A nearest-neighbor Au_Si–Li_i pair in c-Si (charge +1, spin 3/2, about C3v symmetry, nucleus: Si with 4 Si at 2.35 to 2.36 Å, 5.86 Å from the atom with the most spin, mean of 3 alike) was studied in HSE (remark: the ground state is unsure; the isotropic part lacks core polarization), where its isotropic part of the ²⁹Si hyperfine tensor equals -5.50 MHz and its axial component b of the ²⁹Si hyperfine tensor (A∥ = a + 2b) equals -1.84 MHz.
Within HSE, a nearest-neighbor S_C–C_i pair in 4H-SiC (space group P63mc, no. 186) (4H polytype, charge +1, spin 1/2, on the hexagonal site of C, about C1 symmetry, nucleus: Si with 3 C at 1.80 to 1.85 Å and 1 S at 2.19 Å, 2.31 Å from the atom with the most spin) (remark: the isotropic part lacks core polarization) is found to have an isotropic part of the ²⁹Si hyperfine tensor of -57.4 MHz and an axial component b of the ²⁹Si hyperfine tensor (A∥ = a + 2b) of -5.38 MHz.
Si on N's site next to Si on N's site in beta-Si3N4 (space group P63/m) (charge +1, spin 1/2, on the N site with 3 Si at a mean 1.73 Å and the N site with 3 Si at a mean 1.73 Å, about C3 symmetry, nucleus: Si with 4 Si at 2.20 to 2.43 Å, part of the defect and with the most spin) was studied in HSE (remark: this charge is never the stable one; the isotropic part lacks core polarization), where its isotropic part of the ²⁹Si hyperfine tensor equals -36.5 MHz and its axial component b of the ²⁹Si hyperfine tensor (A∥ = a + 2b) equals -44.6 MHz.